non-crystalline InGaZnO4 formed by cooling at 270 kelvin per picosecond, O atom (bonded to 1 Ga and 3 Zn at 1.84 to 2.17 Å), quenched structure 7, no defects by DFT-r2SCAN (remark: such values missed their lab check; a learned potential made the glass) → ¹⁷O quadrupole coupling C_Q (eQV_zz/h) -3.60 MHz, asymmetry ηQ of the quadrupole coupling tensor 0.06